Calculated properties

crystal  symmetry  system  theory  E_vac − EF [eV]
Zr2Ni3Si4  Cmce  (110) surface, no spin  DFT-r2SCAN  4.37
Ba2IrO4(111) slab  C2/c  -  DFT-r2SCAN  2.34
Cs3AsO(010) slab  Cm  -  DFT-r2SCAN  1.83
K3Na3Bi7Te14(01-12) slab  R-3  -  r2SCAN+rVV10  5.14